DFT results

Ta diffusion along the coincidence-site-lattice interface between Mo(110) and Ti-terminated TiN(111), 14:13 coincidence cell, rotation angle 0.8°, TiN strained by 0.2% and -2.7%; RPBE (remark: the same calculation in r2SCAN missed its lab check; an idealized interface); relative stability of substitutional Ta (energy above the lowest-energy Ta state there): 0.00 eV; energy difference between the substitutional Ta–vacancy pair on Mo sites and the most stable state of Ta there: 2.58 eV